Calculated properties

Formula	Symmetry	Case	Method	Remark	ΔEf [eV per atom]
Ge₂Mg₄N₈SiSn	C2	-	DFT-LDA	doubtful: it includes the strain energy of another functional's geometry	-1.05
Ag₂Al₇Ni₆Rh	I-42m	-	MACE-MPA-0 (machine-learned potential)	-	-0.41
InSn	P-6m2	-	r2SCAN meta-GGA	-	0.13
CoNi₂Si₆	C2/m	-	r2SCAN meta-GGA	-	-0.41
Ca2Cd2P3	C2/m	-	GGA-PBEsol	-	-0.72
Ge₂Nb₂Ti	P4/mbm	-	r2SCAN+rVV10	doubtful: it includes the strain energy of another functional's geometry	-0.65
HfZr5In6	Immm	-	r2SCAN+SOC	doubtful: it includes the strain energy of another functional's geometry	-0.41
Al₂Ga₃In₂P₇	R3m	-	BLYP	doubtful: it includes the strain energy of another functional's geometry	-0.47
Cd₄OS₃	Pmn2₁	-	WC	doubtful: it includes the strain energy of another functional's geometry	-0.73
NiPdSn₂	P-3m1	-	AM05	doubtful: it includes the strain energy of another functional's geometry	-0.32
Co₃NiPd₂Sn₈	P1	-	N12	doubtful: it includes the strain energy of another functional's geometry	-0.37
Ti5VGa6	Immm	-	GGA-PBEsol	-	-0.48
Rh₂Ru	I4/mmm	-	HSE06 hybrid DFT	doubtful: it includes the strain energy of another functional's geometry	0.00
HfSe₈V₂Zr	C2/m	atomically thin sheet, number of layers: 1	r2SCAN meta-GGA	doubtful: it includes the strain energy of another functional's geometry	-1.13
Al₄As₂BPSb₂	Pm	-	MACE-MPA-0 (machine-learned potential)	-	-0.14
SnGeSe3	P21/c	sheet, 1 layer	PET-OMAD-S (machine-learned potential)	doubtful: it includes the strain energy of another functional's geometry	-0.28
O₇Sr₂V₂	C2/m	-	r2SCAN meta-GGA	-	-3.01
Pd₃Ta₂	I4/mmm	-	SevenNet-l3i5 (machine-learned potential)	-	-0.26
Au₂GeSb	Pmmn	-	rev-vdW-DF2	doubtful: it includes the strain energy of another functional's geometry	0.05
Al₄IrNi₂Rh	P4/mmm	-	N12	doubtful: it includes the strain energy of another functional's geometry	-0.85
CGe₂SiSn	Cm	-	PET-OMAD-S (machine-learned potential)	-	0.45
KScS2	R-3m	-	HSE06 hybrid DFT	-	-1.97
ZrSnS3Se	Cm	sheet, 1 layer	MACE-MPA-0 (machine-learned potential)	doubtful: it includes the strain energy of another functional's geometry	-0.87
Al₃NbPd₂	P4/mmm	-	r2SCAN+SOC	doubtful: it includes the strain energy of another functional's geometry	-0.73